Computed values

Compound	Symmetry	Functional	C13 [GPa]	C33 [GPa]	C44 [GPa]	Poisson's ratio νH in the Hill approximation	Polycrystalline longitudinal elastic wave velocity vl [km s⁻¹]	Transverse acoustic velocity vT in polycrystalline form [km s⁻¹]
ScInGaN3	P3m1, No. 156	DFT (PBE)	91.84	379.5	92.52	0.265	7.116	4.025